DFT results

When Be$_{3}$Cd$_{2}$S$_{4}$Se$_{2}$Zn (P1) is calculated with PET-OMAD-S (machine-learned potential), the Hill shear modulus is 33.96 GPa, the E$_{Hill}$ is 88.22 GPa, the largest normal-mode wavenumber at the simulation cell's Brillouin-zone center is 560.4 1/cm, the ΔE$_{mix}$ vs. Cmc21 Be$_{2}$CdS$_{2}$Se and Cmc21 Zn$_{2}$CdS$_{2}$Se is 5.576 meV/atom, the Poisson's ratio (Voigt–Reuss–Hill average) is 0.299 and the speed of sound (longitudinal, polycrystalline) is 5.165 km s⁻¹.

When ordered AgInSe$_{1.5}$Te$_{0.5}$ (C2) is calculated with PBEsol+D3, the volume per atom is 28 Å³/atom.